Simulation summary

| formula | symmetry | system | theory | remark | C_Q(⁹¹Zr) [MHz] | N↑ − N↓ in the atom's Voronoi cell [electrons] |
|---|---|---|---|---|---|---|
| monoclinic zirconia | P21/c | La_Zr–Hf_Zr, charge 0, spin 1/2, about C1 symmetry, nucleus: Zr with 7 O at 2.04 to 2.25 Å, 3.19 Å from the atom with the most spin | DD-PBE0 on HSE06 geometries | a lower, rearranged state exists | -22.0 | -0.004 |